{"formula": "orthorhombic In₃Ca₂", "sg": "Fdd2", "case": "magnesium-for-indium substitution (site 1 of 2), 1 in 18", "xc": "vdW-DF-cx", "density of states within about 0.4 eV of the Fermi level [states/eV per atom]": 0.518}
{"formula": "monoclinic GaInTe₃ (001) surface", "sg": "P2₁/c", "case": "11.0 Å film", "xc": "HSE06", "ionization energy [eV]": 5.59}
{"formula": "orthorhombic VAgK₂Se₄ (100) surface", "sg": "Fddd", "case": "7.3 Å film", "xc": "r2SCAN", "largest spin moment on one atom [μB]": 2.111}
{"formula": "tetragonal CuIr₄ (101) surface", "sg": "I4/m", "case": "12.8 Å film", "xc": "r2SCAN+SOC", "work function [eV]": 4.90}
{"formula": "orthorhombic Co₂Y₂Mg₃", "sg": "Cmmm", "xc": "PET-OMat-S (machine-learned potential)", "shear modulus (Hill average) [GPa]": 27.57, "Young's modulus (Hill average) [GPa]": 69.50, "Poisson's ratio (Hill average)": 0.261, "longitudinal speed of sound in a polycrystal [km/s]": 4.592, "transverse speed of sound in a polycrystal [km/s]": 2.613, "elastic Debye temperature [K]": 310.2}
{"formula": "tetragonal In₅CuY", "sg": "P4/mmm", "case": "neutral yttrium vacancy, 28-atom cell, from the pure elements", "xc": "PBEsol", "remark": "doubtful", "defect formation energy [eV]": 2.17}
{"formula": "monoclinic ordered Mg₀.₅Cd₀.₅Te (010) surface", "sg": "C2/m", "case": "6.3 Å film", "xc": "r2SCAN", "work function [eV]": 4.75}
{"formula": "tetragonal NbYAsO (100) surface", "sg": "P4/nmm", "case": "5.9 Å film", "xc": "PBEsol+DMFT", "largest lasting moment of a d shell in the paramagnet [μB]": 0.395, "largest instantaneous moment of a d shell [μB]": 1.772, "mass enhancement of the quasiparticles": 1.211}
{"formula": "AuCuInSn3", "sg": "P3m1", "case": "neutral Cu vacancy (next to 2 In and 6 Sn), 36-atom cell", "xc": "r2SCAN", "mean outward shift of the defect site's first shell of neighbours [Å]": -0.092, "largest shift of a host atom [Å]": 0.116}
{"formula": "orthorhombic SnInAuZr", "sg": "Pmmm", "xc": "OFR2", "density of states within about 0.4 eV of the Fermi level [states/eV per atom]": 0.423}
{"formula": "CdSe", "sg": "Fm-3m", "case": "Mn substituting for Cd, 1 in 16", "xc": "PBEsol+DMFT", "largest lasting moment of a d shell in the paramagnet [μB]": 4.460, "largest instantaneous moment of a d shell [μB]": 4.505}
{"formula": "monoclinic Pb₄MgS₄Se", "sg": "Cm", "case": "iodine-for-sulfur substitution (site 4 of 4), 1 in 12", "xc": "r2SCAN", "computed widest gap near the Fermi level [eV]": 0.723, "computed gap between filled and empty levels [eV]": 0.000}